Mn<sub>3</sub>Pt<sub>2</sub>Fe<sub>3</sub> (R-3m, rhombohedral) / r2SCAN (remark: not the ground state) / calculated energy gap: 0.00 eV
K<sub>2</sub>SnBr<sub>6</sub> (potassium hexabromostannate) (I4/m, tetragonal), on the lattice of K2GeBr6 / PBEsol / calculated energy gap: 1.53 eV
fluorite-type lead dioxide, at 4.5 GPa / HSE06 / calculated energy gap: 0.00 eV; vs measured: PbO2 (β, P42/mnm) at ambient pressure: optical gap 1.7 eV
Cd<sub>4</sub>HgS<sub>5</sub> (R-3m, rhombohedral) / PBEsol / calculated energy gap: 0.00 eV
SrRuTeO6 (P312), -0.75% biaxial strain in the (0001) plane / SCAN / calculated energy gap: 0.52 eV
Ba<sub>3</sub>As<sub>2</sub>S<sub>8</sub> (P-3m1, trigonal), +1.5% biaxial strain in the (0001) plane / HLE16 / calculated energy gap: 1.79 eV
Li<sub>4</sub>CdN<sub>2</sub> (C2/m, monoclinic), +1.2% biaxial strain in the (0001) plane / HSE06 / calculated energy gap: 1.51 eV
LaCe2Sn3Bi6 (C2/m), +1% uniaxial strain along [010] / HSE06 / calculated energy gap: 0.00 eV
HfPt2Se6 (C2/m) / HSE06 / calculated energy gap: 1.07 eV
Cd<sub>2</sub>Si<sub>2</sub>Sb<sub>3</sub>P (C2, monoclinic) / HSE06 / calculated energy gap: 1.12 eV
Ag<sub>3</sub>AsS<sub>4</sub> (silver thioarsenate) (Pmn2<sub>1</sub>, orthorhombic), at 1 GPa / SCAN+rVV10 / calculated energy gap: 0.82 eV
Ru3Pd3Al5Sn (Cmm2), +1% biaxial strain in the (001) plane, other dimensions held / PBEsol+DMFT / calculated energy gap: 0.00 eV
MnFeSi4 (P4/mmm) / WC / calculated energy gap: 0.00 eV
Pt7Ni (Fm-3m), -3% uniaxial strain along [111] / PBEsol+DMFT / calculated energy gap: 0.00 eV
Sc3CuO (P4/mbm) / PBEsol / calculated energy gap: 0.00 eV
YLu2Cu3 (P4/mmm), on the lattice of YLu2Au3 / PBEsol / calculated energy gap: 0.00 eV
Ba2LaRuO6 (R-3), +3% uniaxial strain along [0001] / PBE0 / calculated energy gap: 3.09 eV
TeSe (P1, triclinic), +1% uniaxial strain along [100] / r²SCAN+D3(BJ) / calculated energy gap: 0.67 eV; vs measured: unstrained Se0.5Te0.5 (alloy, P3121): optical gap 0.75 eV (approximate, nominal composition, optical absorption)
CaNiSi<sub>2</sub> (P6<sub>3</sub>/mmc, hexagonal), +2% uniaxial strain along [0001] / HSE06 / calculated energy gap: 0.00 eV
AlNb<sub>4</sub>Mo<sub>5</sub> (P4/mmm, tetragonal) / HSE06 / calculated energy gap: 0.00 eV
Zn2TiO4 (P4322), -0.75% biaxial strain in the (001) plane / r2SCAN / calculated energy gap: 2.74 eV; vs measured: unstrained Zn2TiO4 (cubic inverse spinel, Fd-3m): optical gap 3.56 eV (direct Tauc plot, phase assigned within multiphase powder, diffuse reflectance Tauc plot)
In2B3N5 (I-4m2) / HSE06 / calculated energy gap: 1.70 eV
B4P2AsSb (P3m1) / HSE12 / calculated energy gap: 0.90 eV
Hf2ZrSiC4 (P3m1), P3m1 order with 40% unlike pairs / RS-DDH+SOC / calculated energy gap: 1.56 eV
Hf2ReRh (P4/mmm) / r²SCAN-L / calculated energy gap: 0.00 eV
CdGaAlSe<sub>2</sub>TeS (P1, triclinic) / evGW@r²SCAN / calculated energy gap: 2.86 eV
IrCu2Te6 (P-31m) / LDA / calculated energy gap: 0.00 eV
PdPtZnTe<sub>6</sub> (P312, trigonal), on the lattice of PdPtNiTe6 / HSEsol / calculated energy gap: 0.00 eV
TaS2 (R-3m), at 6 GPa / r2SCAN / calculated energy gap: 0.00 eV
W<sub>2</sub>CrSe<sub>4</sub>Te<sub>2</sub> (P3m1, trigonal), +1.5% biaxial strain in the (0001) plane / HSE06 / calculated energy gap: 1.08 eV
γ′-tetracobalt nitride / AM05 / calculated energy gap: 0.00 eV
Ca<sub>2</sub>ZnNSb (P2<sub>1</sub>/m, monoclinic), -1% biaxial strain in the (100) plane / r2SCAN / calculated energy gap: 0.44 eV